r2SCAN+rVV10 gives MoCl5 adsorbed on a full inhibitor layer of trichloro(propyl)silane (bound by Si(nPr)Cl3 → SiC3H7* + 3 Cl*; 1.3 per nm²), less one molecule per cell, on bare (110) face of tungsten (A = 1.48 nm² per cell) (remark: the inhibitors move aside, over an unknown barrier) a d(Mo_ads–W_surf), shortest of 2.73 Å, a height of the precursor Mo atom above the topmost heavy atom of the undisturbed layer of -2.1 Å and a net molecular charge in the adsorbed state (Bader partitioning) of -1.83 e.